Q: What does PBE give for Mg3CdZn2Se6 (space group P3m1)?
A: The lowest optical phonon frequency at Γ (imaginary shown as negative) is 26.15 cm⁻¹.